Simulation summary

According to PBEsol, FeCo3 (space group No. 194) has a softest optical mode frequency at q = 0 (negative if unstable) of 110.1 cm^-1.

According to HSE06, Ti4NiAg (space group No. 123) has a formation enthalpy of -0.16 eV/atom.

At the G0W0+BSE level, MoSbF6 (space group R-3) shows a ground-state direct-exciton binding energy of 3.346 eV and a photon energy of the first optically allowed exciton resonance of 4.548 eV.

According to PBEsol, Cs2MoI6 (space group P-3m1) has a shear sound speed (polycrystalline) of 0.967 km s⁻¹ and a θD^el of 94.45 K.